Computed values

| compound | space group | functional | effective mass of electrons [m_0] |
|---|---|---|---|
| ZrSrO2Te | P4mm | TASK | 0.44 |